Simulation summary

According to transition-state theory on r2SCAN+rVV10 (no better than guessing on published processes), the initial uptake of MoCl5 after the inhibitor butylphosphonic acid (100 Pa; a layer with a one-molecule gap in each cell wherever it stays, which leaves SiOCH with none) on bare Mo(110) vs. methylated amorphous SiO2 standing in for SiOCH, σ(Si-CH3) = 2.8 nm⁻², σ(OH) = 1.4 nm⁻² (p_precursor = 10 Pa) (remark: this method missed its lab check on sticking probabilities; first steps on ideal surfaces, not a film's selectivity; one patch of a glass that a learned potential made; the slab may have a lower form; this approach missed its lab check on selectivity) has a log10 of the ratio of the uptake rate on Mo(110) to that on SiOCH at 250 °C of 3.3.